Simulation summary

When Ca$_{5}$In$_{6}$Al$_{9}$ intermetallic in R-3m (pair: Al In) is calculated with a learned potential, the lowest two-atom swap energy from a machine-learned potential (MLIP-relaxed cells, no DFT relaxation) is -0.11 eV and the machine-learned potential energy difference, lowest competing ordering minus the given structure, in cells relaxed by that potential and not by DFT (smallest cells, or any size if clearly below that structure) is -7 meV/atom.
We ran a learned potential on SnPbAg$_{6}$Ge$_{6}$Si$_{2}$P$_{12}$ in Cm (pair: Ge Sn) and found that its lowest two-atom swap energy from a machine-learned potential (MLIP-relaxed cells, no DFT relaxation) is 0.01 eV and its machine-learned potential energy difference, lowest competing ordering minus the given structure, in cells relaxed by that potential and not by DFT (smallest cells, or any size if clearly below that structure) is 0.0 meV/atom.
We ran a learned potential on ScTi2B4C in R-3m (pair: Sc Ti) and found that its lowest two-atom swap energy from a machine-learned potential (MLIP-relaxed cells, no DFT relaxation) is 0.41 eV and its machine-learned potential energy difference, lowest competing ordering minus the given structure, in cells relaxed by that potential and not by DFT (smallest cells, or any size if clearly below that structure) is 29 meV/atom.
When Cs2Au5In8 in P3m1 (pair: Au In) is calculated with a learned potential, the lowest two-atom swap energy from a machine-learned potential (MLIP-relaxed cells, no DFT relaxation) is 0.70 eV and the machine-learned potential energy difference, lowest competing ordering minus the given structure, in cells relaxed by that potential and not by DFT (smallest cells, or any size if clearly below that structure) is 61 meV/atom.
When the copper aluminum silicide Cu$_{4}$AlSi in Amm2 (pair: Al Si) is calculated with a learned potential, the lowest two-atom swap energy from a machine-learned potential (MLIP-relaxed cells, no DFT relaxation) is 0.04 eV and the machine-learned potential energy difference, lowest competing ordering minus the given structure, in cells relaxed by that potential and not by DFT (smallest cells, or any size if clearly below that structure) is -6 meV/atom.
When HgGe$_{2}$Si$_{20}$P$_{6}$H$_{6}$ in R-3 (pair: Ge Si) is calculated with a learned potential, the lowest two-atom swap energy from a machine-learned potential (MLIP-relaxed cells, no DFT relaxation) is 0.12 eV and the machine-learned potential energy difference, lowest competing ordering minus the given structure, in cells relaxed by that potential and not by DFT (smallest cells, or any size if clearly below that structure) is 3 meV/atom.
We ran a learned potential on Pd$_{2}$Cu$_{11}$Zn$_{7}$ intermetallic in P4/mmm (pair: Cu Zn) and found that its lowest two-atom swap energy from a machine-learned potential (MLIP-relaxed cells, no DFT relaxation) is -0.14 eV and its machine-learned potential energy difference, lowest competing ordering minus the given structure, in cells relaxed by that potential and not by DFT (smallest cells, or any size if clearly below that structure) is -7 meV/atom.